{"formula": "Ni substituting for Al at the Σ3 (112)[1-10] symmetric tilt grain boundary in CsCl-type RuAl", "case": "solute coverage 2.29 atoms/nm²", "xc": "LAK + Landauer transport", "remark": "the same calculation in r2SCAN missed its lab check on pure metals' clean boundaries; a lower, rearranged form isn't counted; may not be converged", "solute-induced increase in specific grain boundary resistance [fΩ m²]": 0.284, "RA [fΩ m²]": 0.981, "mean electron reflection probability [%]": 57.2, "Landauer G/A [×10¹⁵ S/m²]": 0.5835}
{"formula": "bare Si(111), with adatoms and rest atoms (2×2)", "case": "Cl atom (bonded to Si of the surface) of reacted HfCl4 (split into Cl3Hf (on Si) and Cl (on Si)), 0.65 nm⁻² coverage", "xc": "HSE06 ΔSCF on r2SCAN+rVV10 geometries", "remark": "its lab check passed, but had no case like this; the real surface's full reconstruction is left out; other products may be lower", "Cl 2p3/2 XPS binding energy referred to the vacuum level of the surface before adsorption and calibrated to a single measured peak [eV]": 203.85}
{"formula": "one Ru atom on free-standing monolayer 1T-HfSe2 with two Se vacancies, one in each face and as close as they can be", "case": "where it lands, in a periodic sheet of 46 atoms", "xc": "r2SCAN+rVV10", "HOMO energy relative to the vacuum level on the atom's side [eV]": -5.86, "LUMO energy referenced to vacuum at the atom-bearing face [eV]": -4.78}
{"formula": "gas-phase reaction MoCpMe(CO)3 → MoMe(CO)3 + Cp", "xc": "ωB97M-V//PBE0-D3(BJ)", "remark": "not checked against measurements", "BDE_298 [kJ/mol]": 418.6, "Gibbs free energy of reaction at 298 K and 1 bar [kJ/mol]": 352, "Gibbs free energy of reaction at 500 K and 1 bar [kJ/mol]": 306, "Gibbs free energy of reaction at 700 K and 1 bar [kJ/mol]": 262}
{"formula": "GaAs (F-43m) with Al on 6.25% of the Ga sites (1.4×10²¹ cm⁻³)", "case": "periodic array of neutral dopants, at the undoped r2SCAN lattice, no spin-orbit coupling", "xc": "HSE06 on r2SCAN geometries", "remark": "not checked against measurements", "CB group velocity divided by that of the pristine host, corrected for supercell folding and taken at the level one electron per impurity atom would reach": 0.99, "conduction-band unfolding weight at the nominal Fermi energy for one electron per impurity [%]": 98, "proportion of conduction-band wavefunction weight on Al sites at EF assuming one electron per dopant [%]": 2.0, "host CB weight on the substitution site before doping (at EF for one electron per dopant) [%]": 3.9}
{"formula": "Ru(0001) (clean surface)", "case": "C atom (in C4H9S; bonded to 2 H and 2 C; one of 2 alike) of reacted BuSH (split into C4H9S (on Ru) and H (on Ru)), 0.99 nm⁻² coverage", "xc": "PBEsol ΔSCF on r2SCAN+rVV10 geometries", "remark": "its lab check passed, but had no case like this; other products may be lower", "binding energy Eb of the carbon 1s level with respect to the Fermi energy after calibration to one experimental line [eV]": 284.44}
{"formula": "β-Si3N4(0001) with 6.0 × 10¹⁴ NH2/cm² and 6.0 × 10¹⁴ NH/cm²", "case": "etch step (*N)2GeF2 + HF(g) + H2O(g) → (*N)GeF3···*NH + H2O(g) (HF adding across the Ge-N back bond, with H2O as the proton's relay; once the site has reacted with 1 HF; Ge in place of the reacting Si atom; the site also has a dative bond to *NH2), 1.50 nm² supercell", "xc": "RPBE//r2SCAN+rVV10", "remark": "not checked against measurements; a lower adsorbed state, with the proton already passed, may exist", "total adsorption energy of the two co-adsorbed reactants (negative for exothermic adsorption) [eV]": -0.69}
{"formula": "slab model of the monoclinic HfO2 (-111) surface (P21/c, free-standing, 3 cation layers)", "case": "clean slab", "xc": "r2SCAN+rVV10", "remark": "not checked against measurements", "⟨M–O⟩ bond length of 2-coordinated surface O atoms [Å]": 1.97, "average net atomic charge (Bader) of surface oxygen with 2 cation neighbors [e]": -1.21, "⟨M–O⟩ bond length of 3-coordinated surface O atoms [Å]": 2.13, "average net atomic charge (Bader) of surface oxygen with 3 cation neighbors [e]": -1.33, "⟨M–O⟩ bond length of 4-coordinated surface O atoms [Å]": 2.18, "average net atomic charge (Bader) of surface oxygen with 4 cation neighbors [e]": -1.35}
{"formula": "heavily doped InAs (F-43m) with 1.56% substitution of As by Te ([Te] = 2.8×10²⁰ cm⁻³)", "case": "non-SOC calculation, ordered array of charge-neutral dopants, undoped r2SCAN+rVV10 cell parameters", "xc": "DFT (r2SCAN)", "remark": "the same calculation in HSE06 missed its lab check; the sampled k-points may miss some valleys", "upward shift of the absorption onset energy (pristine host, same electron density, uniform neutralising background) [eV]": 1.287, "optical effective mass of the undoped host with the same number of electrons added in a jellium background [mₑ]": 0.233, "unscreened Drude plasma energy with the dopants replaced by jellium at the same free-electron density [eV]": 1.28}
{"formula": "reaction SnBrI(g) → SnBr(g) + I(g)", "xc": "r2SCAN-D4//ωB97X-D3(BJ)", "remark": "not checked against measurements", "ΔE_diss(0 K) [eV]": 2.73}
{"formula": "In-Ga-Zn oxide (amorphous, 1:3:6 metal atomic ratio)", "case": "O atom (bonded to 1 In, 1 Ga and 2 Zn at 1.86 to 2.19 Å), undefected host, quenched structure no. 4", "xc": "r2SCAN with semicore states", "remark": "such values missed their lab check; a learned potential made the glass", "¹⁷O QCC (C_Q) [MHz]": 3.56}
{"formula": "bare (110)-oriented rutile SnO2 surface", "case": "etch step CHF3(g) → CF2 (near the surface, with no covalent bond to it) + F (on 1 Sn) + H (on 1 O) (CHF3 breaking its C-F bond), 1.29 nm² supercell", "xc": "transition-state theory on rev-vdW-DF2//r2SCAN+rVV10", "remark": "not checked against measurements; sensitive to the slab's thickness", "common logarithm of the rate in s⁻¹ per empty site for crossing the barrier from the gas at 1 Torr and 25 °C": 0.8, "common logarithm of the rate in s⁻¹ per empty site for crossing the barrier from the gas at 1 Torr and 250 °C": 1.2, "common logarithm of the rate in s⁻¹ per empty site for crossing the barrier from the gas at 1 Torr and 600 °C": 1.7, "log₁₀[k(25 °C)/s⁻¹] for reaction from the adsorbed complex": 3.4, "log₁₀[k(250 °C)/s⁻¹] for reaction from the adsorbed complex": 7.5, "log₁₀[k(600 °C)/s⁻¹] for reaction from the adsorbed complex": 9.7}
{"formula": "an isolated pair of neutral Li and Zr atoms", "case": "lowest electronic state found, relative to the separate atoms", "xc": "scalar-relativistic LDA", "remark": "not checked against measurements", "V(r = 1.4 Å) [eV]": 4.503, "V(r = 1.5 Å) [eV]": 2.853, "V(r = 1.6 Å) [eV]": 1.817, "V(r = 1.8 Å) [eV]": 0.656, "V(r = 2 Å) [eV]": -0.367, "V(r = 2.2 Å) [eV]": -0.950}
{"formula": "NiSi", "sg": "Pnma", "case": "free-standing 0.6 nm diameter [010] nanowire, 8 atoms per repeat, as Ni4Si4", "xc": "PBEsol on rescaled r2SCAN geometries", "remark": "this method missed its lab check on elements' work functions", "Φ [eV]": 4.59}
{"formula": "2H-MoS2", "sg": "P6_3/mmc, hexagonal", "case": "Mo vacancy, total magnetization (μB): 0 for q = 0, 1 for q = -1", "xc": "hybrid DFT (HSE06)", "remark": "the spin is unsure; may be a broken-symmetry spin state; such values missed their lab check", "PL FWHM (0 K, electron capture, initial charge 0) [eV]": 0.07, "emission linewidth at 0 K for hole capture by the -1 charge state [eV]": 0.06}
{"formula": "solid Ti(C7H7)(C5H4Me) (C7H7 has SMILES C1=CC=C[CH-]C=C1)", "case": "hypothetical molecular crystal built by substitution into the Zr analogue's structure, P21/c, 4 f.u. per primitive cell", "xc": "r2SCAN-D4//rev-vdW-DF2", "remark": "the same calculation in rev-vdW-DF2 missed its lab check on differences between like compounds; melting and decomposition are ignored; this method overstates metal-organics' vapor pressures, on average over tenfold; a very soft mode may overstate the entropy and pressure", "decimal logarithm of the saturated vapour pressure in Pa at 25 °C": 0.4, "decimal logarithm of the saturated vapour pressure in Pa at 50 °C": 1.6, "decimal logarithm of the saturated vapour pressure in Pa at 100 °C": 3.4, "decimal logarithm of the saturated vapour pressure in Pa at 150 °C": 4.8, "sublimation point at 1 Torr [K]": 337}
{"formula": "amorphous Al2O3 with 7.2 OH per 100 Å² of surface", "case": "reaction OH* + aniline → NHPh* + H2O, 1.11 nm² surface unit cell", "xc": "optB88-vdW//r2SCAN+rVV10", "remark": "r2SCAN+rVV10 missed its lab check on barriers; one patch of a glass that a learned potential made; the slab has a lower form", "ΔE‡ (from the adsorbed state) [eV]": 1.61, "ΔE‡ relative to the separated reactants [eV]": 0.08}
{"formula": "4-atom Ag cluster on α-cristobalite SiO2(101) at 4.9 F nm⁻²", "case": "lowest total energy among the structures sampled, no cluster-surface reaction", "xc": "HSE06+D3(BJ)//r2SCAN+rVV10", "remark": "the same calculation in r2SCAN+rVV10 missed its lab check", "energy gain per atom on clustering of isolated adatoms (positive if clustering is favourable) [eV]": 1.02, "energy released per atom on forming the adsorbed cluster from free gas-phase atoms (positive if exothermic) [eV]": 1.27, "fragmentation energy into adsorbed clusters of 2 and 2 atoms [eV]": 1.07}
{"formula": "bare amorphous InGaZnO4", "case": "surface Ga atom (bonded to 4 O, and to O of the adsorbate; 1.9 Å below the adsorbate-free surface's top heavy atom) beside intact adsorbed Si(OEt)4, coverage 0.86 per nm²", "xc": "PBEsol ΔSCF on r2SCAN+rVV10 geometries", "remark": "its lab check passed, but had no case like this; one small patch, and a learned potential made the glass; at best metastable, as a reacted form is lower", "Ga 2p3/2 binding energy shift relative to the substrate peak [eV]": 0.25}
{"formula": "TiC", "sg": "Fm-3m", "case": "interstitial B, most stable site, B next to 4 C and 4 Ti, B taken from α-rhombohedral B", "xc": "r2SCAN+rVV10 on rescaled r2SCAN geometries", "remark": "not checked against measurements", "solution energy E_sol excluding zero-point energy [eV]": 1.97}
{"formula": "the gas-phase dissociative ionization e⁻ + InMe2(NH3) → InMe2 + NH3⁺ + 2 e⁻", "xc": "PBE0-D3(BJ)//ωB97X-D3(BJ)", "remark": "not checked against measurements", "thermodynamic threshold energy at 0 K [eV]": 10.51}
{"formula": "N vacancy near the interface of SiO2 on Si3N4", "case": "3.1 Å from interface 1 on the amorphous Si3N4 side, bonded to 3 Si atoms, EF at the valence-band top of amorphous Si3N4, relative to molecular N2", "xc": "hybrid DFT (HSE06)", "remark": "one site in one model; not converged with the cell's size; not checked against measurements", "E_form(q = -3) [eV]": 13.29, "E_form(q = -4) [eV]": 17.39}
{"formula": "Al at the Σ7 twist grain boundary on the (111) plane of fcc Cu", "case": "solute on the most highly compressed Cu site, 1.16 nm² of boundary per solute atom", "xc": "DFT (r2SCAN)", "remark": "this method missed its lab check", "dopant or impurity segregation energy, bulk Cu substitutional site as zero (negative if trapped) [eV]": 0.01}
{"formula": "AlN(10-10), with one OH on each top Al and one H on each top N, after adsorbing 2.2 HF per nm²", "case": "surface unit cell of 0.93 nm²", "xc": "rev-vdW-DF2//r2SCAN+rVV10", "remark": "a rebuilt layer, which a real surface needn't reach; the starting surface has a lower form", "E_vac(modified) − E_vac(unmodified), each relative to the potential deep in the slab [eV]": -0.83}
{"formula": "the aqueous cleavage of the Si-O bond of Si(OSi(OH)3)(OH)2-OSi(OH)3 (a cluster model of SiO2) by HF with H3O⁺", "case": "3 further explicit waters, etchant at 1 mol/L, its parts already together, associative path", "xc": "B3LYP-D4/C-PCM", "remark": "this method missed its lab check", "rise in G at 25 °C evaluated between the same two points as the ωB97M-V barrier [kJ/mol]": 47.3}
{"formula": "TaC", "sg": "Fm-3m, cubic", "case": "Al interstitial defect", "xc": "DFT (r2SCAN)", "remark": "not checked against measurements", "dissolution energy of Al, referenced to bulk Al [eV]": 8.10}
{"formula": "GaAs(110) surface with every topmost Ga capped by one OH and every topmost As by one H", "case": "Cl atom (in Cl3Hf; bonded to Hf; Cl-Hf 2.36 Å) of the adsorbed product of the step O-H* + HfCl4 → O-HfCl3* + HCl, 0.74 nm⁻² coverage", "xc": "HSE06 ΔSCF on r2SCAN+rVV10 geometries", "remark": "its lab check passed, but had no case like this; the surface is metastable, as it has a lower form; the product may have lower forms", "Cl 2p3/2 XPS binding energy referred to the vacuum level of the surface before adsorption and calibrated to a single measured peak [eV]": 203.14}
{"formula": "SiClF3(ads) → SiClF2(ads) + F(ads) on Si-terminated PtSi(011) (axes b < a < c)", "xc": "rev-vdW-DF2", "remark": "not checked against measurements", "surface reaction energy ΔE, each adsorbate in its own cell [eV]": -1.14}
{"formula": "monolayer SnTe in the SnS structure", "case": "at -2% strain along the armchair axis with the other axis held, in a form with no polar shift, on the polar form's lattice", "xc": "DFT (r2SCAN)", "remark": "not checked against measurements", "E − E_polar [meV per 4-atom cell]": 15.02}
{"formula": "the gas-phase dissociative electron attachment e⁻ + BHEt2 → BHEt⁻ + C2H5", "xc": "ωB97M-V//ωB97X-D3(BJ)", "remark": "not checked against measurements; a ground state's spin is unsure", "thermodynamic threshold energy at 0 K [eV]": 4.15}
{"formula": "gas-phase reaction NbF5(OH2)⁻ → NbF4(OH2) + F⁻", "xc": "ωB97M-V//ωB97X-D3(BJ)", "remark": "not checked against measurements", "energy change on dissociation at 0 K [eV]": 3.64}
{"formula": "ionizing electron–GeF(NH2)3 collision in the gas phase that yields the GeF(NH2)2 cation, a neutral NH2 fragment and 2 free electrons", "xc": "PBE0-D3(BJ)//ωB97X-D3(BJ)", "remark": "not checked against measurements", "thermodynamic threshold energy at 0 K [eV]": 10.78}